Simulation summary

dissociative electron capture by gaseous MgClBr to give MgBr + Cl⁻ by CCSD(T)//ωB97X-D3(BJ) (remark: not checked against measurements) → Eth (thermochemical, 0 K) 1.20 eV
gas-phase dissociative ionization e⁻ + InMe(tBu) → InMe + tBu⁺ + 2 e⁻ by B2GP-PLYP-D3(BJ)//ωB97X-D3(BJ) (remark: not checked against measurements) → Eth (thermochemical, 0 K) 7.36 eV
gas-phase dissociative ionization e⁻ + IrCp(CNMe) → IrCp + CNMe⁺ + 2 e⁻, CNMe: methyl isocyanide by B2GP-PLYP-D3(BJ)//ωB97X-D3(BJ) (remark: not checked against measurements; a ground state's spin is unsure) → Eth (thermochemical, 0 K) 14.37 eV
RuCl(g) + e⁻ → Ru(g) + Cl⁻(g) by B2GP-PLYP-D3(BJ)//ωB97X-D3(BJ) (remark: not checked against measurements; includes a large, rough spin-orbit shift; an atom's spin-orbit lowering may be too small) → Eth (thermochemical, 0 K) 0.16 eV
the gas-phase dissociative ionization e⁻ + GeH2(GeH3) → GeH2⁺ (as loosely held pieces) + GeH3 + 2 e⁻ by CCSD(T)//ωB97X-D3(BJ) (remark: not checked against measurements) → Eth (thermochemical, 0 K) 10.80 eV
the gas-phase dissociative electron attachment e⁻ + SeMe(SMe) → SeMe⁻ + SMe by PBE0-D3(BJ)//ωB97X-D3(BJ) (remark: not checked against measurements) → Eth (thermochemical, 0 K) 0.76 eV
the gas-phase dissociative ionization e⁻ + NbI → Nb + I⁺ + 2 e⁻ by ωB97M-V//ωB97X-D3(BJ) (remark: not checked against measurements; includes a large, rough spin-orbit shift) → Eth (thermochemical, 0 K) 13.42 eV
gas-phase ion-pair formation e⁻ + Nb(OMe)2 → Nb(OMe)⁺ + OCH3⁻ + e⁻ by B2GP-PLYP-D3(BJ)//ωB97X-D3(BJ) (remark: not checked against measurements) → Eth (thermochemical, 0 K) 9.85 eV